According to r2SCAN+rVV10, propene adsorbed on hydroxylated α-Al2O3(0001), with 15.3 bridging OH per nm² (coverage 0.73 per nm², intact) has an adsorbate charge state from Bader charge analysis (net charge, electron gain negative) of 0.02 e and a vacuum-level change caused by the adsorbate of -0.02 eV.
At the rev-vdW-DF2 level, Al(CH3)3 adsorbed on the Mo(110) surface precovered with 7.1 × 10^14 CH3/cm² (1.12 nm² cell) shows a sum of net atomic Bader charges over the adsorbate of -0.02 e, a ΔWF on adsorption of 0.31 eV and a largest harmonic frequency of the adsorbed species of 3000 cm^-1.
According to r2SCAN+rVV10, TaCl5 adsorbate on Si(111) with a complete Si–CH3 termination layer (coverage 0.87 per nm², intact) (remark: the gap nearly closes, so it's sensitive to the cell and method) has an adsorbate charge state from Bader charge analysis (net charge, electron gain negative) of -0.06 e and a vacuum-level change caused by the adsorbate of 0.04 eV.
At the rev-vdW-DF2 level, CH3N(CH3)NH adsorbed on the Hf/N-terminated HfN(100) surface (remark: the program warned about an electronic state) shows a sum of net atomic Bader charges over the adsorbate of -0.69 e, a work function change upon adsorption at one adsorbate per 1.03 nm² of -0.37 eV and a largest harmonic frequency of the adsorbed species of 3311 cm^-1.
At the r2SCAN+rVV10 level, Hf(NMe2)4 adsorbed on Ru(0001), with a full layer of H in fcc hollows (coverage 0.99 per nm², intact) (remark: partly dissociated, with a bond stretched by over 18%; a bond of the surface opens) shows an adsorbate charge state from Bader charge analysis (net charge, electron gain negative) of 0.40 e and an adsorbate-induced work-function shift, Δφ of -1.36 eV.
At the r2SCAN+rVV10 level, pyridine adsorbed on bare InP(110) (coverage 0.68 per nm², intact) shows an adsorbate charge state from Bader charge analysis (net charge, electron gain negative) of 0.07 e and a vacuum-level change caused by the adsorbate of -0.91 eV.
At the r2SCAN+rVV10 level, O3 adsorbed on the α-cristobalite SiO2 (101) surface with 2.4 OSiMe3 nm⁻² and 2.4 OH nm⁻² (coverage 0.61 per nm², intact) (remark: one of several forms of this termination; at best metastable, as a reacted form is lower in r2SCAN+rVV10) shows an adsorbate charge state from Bader charge analysis (net charge, electron gain negative) of -0.03 e and a vacuum-level change caused by the adsorbate of 0.03 eV.
At the r2SCAN+rVV10 level, NH3 at the θ-TaN(0001) surface, fully NH-terminated on the next N sites (coverage 1.12 per nm², intact) (remark: an idealized termination) shows an adsorbate charge state from Bader charge analysis (net charge, electron gain negative) of 0.00 e and an adsorbate-induced work-function shift, Δφ of 0.08 eV.
According to rev-vdW-DF2, CH3C(CH3)OH_ads on rhodium (111) has a sum of net atomic Bader charges over the adsorbate of -0.04 e, a work function change upon adsorption at one adsorbate per 1.01 nm² of -0.76 eV and a largest harmonic frequency of the adsorbed species of 3469 cm^-1.
At the rev-vdW-DF2 level, the CH2CH2CH2CHCHCH ring adsorbed on W(110) shows a sum of net atomic Bader charges over the adsorbate of -0.96 e, a work function change upon adsorption at one adsorbate per 1.14 nm² of -0.84 eV and a largest harmonic frequency of the adsorbed species of 2969 cm^-1.
At the r2SCAN+rVV10 level, EtI adsorbed on hydroxylated monoclinic HfO2(-111), with 2.3 terminal OH and 2.3 bridging OH per nm² (coverage 0.76 per nm², intact) shows an adsorbate charge state from Bader charge analysis (net charge, electron gain negative) of 0.08 e and a vacuum-level change caused by the adsorbate of -0.40 eV.
According to rev-vdW-DF2, MoI2 adsorbed on the Si-terminated (10-11) surface of hexagonal MoSi2 has a sum of net atomic Bader charges over the adsorbate of -0.30 e, a work function change upon adsorption at one adsorbate per 1.07 nm² of 0.08 eV and a largest harmonic frequency of the adsorbed species of 257 cm^-1.
According to rev-vdW-DF2, the CH2CH2CH2CH2CH2CH ring adsorbed on Ir(211) has a sum of net atomic Bader charges over the adsorbate of -0.07 e, a work function change upon adsorption at one adsorbate per 1.09 nm² of -0.68 eV and a largest harmonic frequency of the adsorbed species of 2971 cm^-1.
At the rev-vdW-DF2 level, Al(N(CH3)2)(Me-amd) adsorbed on Al-terminated RuAl(100) (Me-amd: N,N'-dimethylacetamidinate) shows a sum of net atomic Bader charges over the adsorbate of -1.13 e, a work function change upon adsorption at one adsorbate per 1.61 nm² of -0.10 eV and a largest harmonic frequency of the adsorbed species of 3004 cm^-1.
At the r2SCAN+rVV10 level, H2S adsorbed on a bare CoSi2(111) slab with a Si-Co-Si surface trilayer (coverage 0.91 per nm², intact) (remark: at best metastable, as a reacted form is lower in r2SCAN+rVV10) shows an adsorbate charge state from Bader charge analysis (net charge, electron gain negative) of 0.07 e and an adsorbate-induced work-function shift, Δφ of -0.60 eV.
According to rev-vdW-DF2, SiClN(C(CH3)(NCH(CH3)2))(CH(CH3)2) adsorbed at the NiSi(111) facet with mixed nickel and silicon termination (remark: the surface itself rearranges) has a sum of net atomic Bader charges over the adsorbate of -1.23 e, a work function change upon adsorption at one adsorbate per 1.54 nm² of -0.57 eV and a largest harmonic frequency of the adsorbed species of 3050 cm^-1.
According to r2SCAN+rVV10, clean TiN(100) with adsorbed HfF4 (coverage 0.86 per nm², intact) has an adsorbate charge state from Bader charge analysis (net charge, electron gain negative) of -0.54 e and an adsorbate-induced work-function shift, Δφ of 0.22 eV.
According to rev-vdW-DF2, Si2/δ-Ni2Si(100) (Ni-terminated, axes b < a < c) has a sum of net atomic Bader charges over the adsorbate of 0.43 e, a work function change upon adsorption at one adsorbate per 1.05 nm² of 0.07 eV and a largest harmonic frequency of the adsorbed species of 316 cm^-1.
According to rev-vdW-DF2, SiHOCH3 adsorbed on Si-terminated ZrSi2(021) (axes c < a < b) has a sum of net atomic Bader charges over the adsorbate of -0.21 e, a work function change upon adsorption at one adsorbate per 0.92 nm² of -0.66 eV and a largest harmonic frequency of the adsorbed species of 3019 cm^-1.
According to r2SCAN+rVV10, AcOH adsorbed on the bare AlN(10-10) surface (coverage 1.08 per nm², intact) (remark: at best metastable, as a reacted form is lower in r2SCAN+rVV10) has an adsorbate charge state from Bader charge analysis (net charge, electron gain negative) of -0.58 e and a vacuum-level change caused by the adsorbate of 0.70 eV.
According to r2SCAN+rVV10, SiH3(NiPr2) on a free-standing WSe2 monolayer (coverage 0.66 per nm², intact) has an adsorbate charge state from Bader charge analysis (net charge, electron gain negative) of -0.02 e and a vacuum-level change caused by the adsorbate of 0.23 eV.
At the rev-vdW-DF2 level, Me-amd adsorbed on Al/Ni-terminated NiAl(110) precovered with 5.3 Al(CH3) per nm² (0.94 nm² cell, Me-amd: N,N'-dimethylacetamidinate) (remark: an adsorbed state may be short-lived) shows a sum of net atomic Bader charges over the adsorbate of -0.80 e, a ΔWF on adsorption of -0.49 eV and a largest harmonic frequency of the adsorbed species of 3082 cm^-1.
According to rev-vdW-DF2, cyclo[C(CHCH2)CHCHCHCH] adsorbed on Ni(111) has a sum of net atomic Bader charges over the adsorbate of -0.52 e, a work function change upon adsorption at one adsorbate per 0.85 nm² of -1.28 eV and a largest harmonic frequency of the adsorbed species of 3098 cm^-1.
According to rev-vdW-DF2, Al(hfac)I adsorbed on Al-terminated θ-CuAl2(001) (hfac: hexafluoroacetylacetonate) has a sum of net atomic Bader charges over the adsorbate of -2.50 e, a work function change upon adsorption at one adsorbate per 1.83 nm² of 0.52 eV and a largest harmonic frequency of the adsorbed species of 3066 cm^-1.
At the rev-vdW-DF2 level, SiH2I adsorbed on Si-terminated NbSi2(10-12) (remark: a bond is so stretched that an adsorbate may be little more than its pieces) shows a sum of net atomic Bader charges over the adsorbate of -0.58 e, a work function change upon adsorption at one adsorbate per 1.53 nm² of -0.14 eV and a largest harmonic frequency of the adsorbed species of 2123 cm^-1.
According to r2SCAN+rVV10, Zr(NEtMe)4 adsorbed on a free sheet of graphene (coverage 0.77 per nm², intact) has an adsorbate charge state from Bader charge analysis (net charge, electron gain negative) of 0.01 e and an adsorbate-induced work-function shift, Δφ of -0.14 eV.
According to rev-vdW-DF2, SiC adsorbed on the Al/Co-terminated CoAl(110) surface has a sum of net atomic Bader charges over the adsorbate of -1.09 e, a work function change upon adsorption at one adsorbate per 0.91 nm² of 0.03 eV and a largest harmonic frequency of the adsorbed species of 806 cm^-1.
At the r2SCAN+rVV10 level, atomic N adsorbed on bare wurtzite ZnO(10-10) (coverage 0.75 per nm²) (remark: a bond of the surface opens) shows an adsorbate charge state from Bader charge analysis (net charge, electron gain negative) of -0.61 e, a vacuum-level change caused by the adsorbate of 0.04 eV and a size of the Hirshfeld-partitioned spin moment on the adsorbed species of 0.37 Bohr magnetons.
At the rev-vdW-DF2 level, CH3C(O)CHC(CH2)O adsorbed on the Al/Ir-terminated IrAl(110) surface shows a sum of net atomic Bader charges over the adsorbate of -1.25 e, a work function change upon adsorption at one adsorbate per 1.02 nm² of -0.64 eV and a largest harmonic frequency of the adsorbed species of 3111 cm^-1.
At the rev-vdW-DF2 level, SiN(CH3)2 adsorbate on Mo5Si3(110), Si-terminated shows a sum of net atomic Bader charges over the adsorbate of 0.08 e, a work function change upon adsorption at one adsorbate per 1.01 nm² of -0.80 eV and a largest harmonic frequency of the adsorbed species of 3010 cm^-1.
At the r2SCAN+rVV10 level, InCl3 adsorbed on bare β-Ga2O3(010) (coverage 0.73 per nm², intact) (remark: partly dissociated, with a bond stretched by over 18%; the surface is metastable, as it has a lower form; a bond of the surface opens) shows an adsorbate charge state from Bader charge analysis (net charge, electron gain negative) of 0.08 e and a vacuum-level change caused by the adsorbate of 0.14 eV.
At the r2SCAN+rVV10 level, TiCl4 on 1 ML fcc-site H preadsorbed on Co(0001) (coverage 1.19 per nm², intact) shows an adsorbate charge state from Bader charge analysis (net charge, electron gain negative) of -0.06 e, an adsorbate-induced work-function shift, Δφ of 0.12 eV and a size of the Hirshfeld-partitioned spin moment on the adsorbed species of 0.00 Bohr magnetons.